Calculated properties

DFT-r2SCAN run on AgCuNaPS4 (No. 82) finished: mean atomic volume = 21 Å³/atom
DFT-HSE06 run on Ag3AuBa8 (No. 166), neutral vacancy on the barium sublattice (next to 3 Ag), 24-site supercell, all Δμ = 0 relative to the elemental phases (remark: doubtful: it includes the strain energy of another functional's geometry) finished: E_form = 1.0 eV
HISS run on Ag6LaSr2 (No. 191), (10-10) slab, d_slab = 7.1 Å (remark: doubtful: it includes the strain energy of another functional's geometry) finished: γ_surf = 0.7 J m⁻²
PBEsol+D3(BJ) run on NaLi2AgIn2Ga2S8 (C2) finished: hole eff. mass (directional harmonic avg.) = 0.711 m_e
DFT-HSE06 run on AuPd4W (No. 47), (110) slab, d_slab = 4.5 Å finished: calculated electronic band gap = 0.0 eV
DFT (LDA) run on AuAgK2SeS (No. 8) finished: mean atomic volume = 24 Å³/atom
DFT-r2SCAN run on Pt2PdSb2 (No. 166), (11-20) slab, d_slab = 8.0 Å finished: near-Fermi-level density of states (DOS, window half-width ≈ 0.2 eV) = 0.485 states/eV per atom
DFT-PBEsol run on Ni5Rh4 (No. 139), (100) slab, d_slab = 15.5 Å finished: vacuum work function = 4.5 eV